Calculations on LaIr2In5 in Immm with r2SCAN yield an absorption cross section per unit volume of a small sphere in water from 400 to 700 nm of 16 μm²/μm³ and an absorption cross section per unit volume of a small sphere in water from 700 to 1350 nm of 5.9 μm²/μm³.

With r2SCAN, we obtain for orthorhombic Y-Ni-Zn compound Y3Ni3Zn8 in Immm an absorption cross section per unit volume of a small sphere in water from 400 to 700 nm of 21 μm²/μm³ and an absorption cross section per unit volume of a small sphere in water from 700 to 1350 nm of 4.3 μm²/μm³.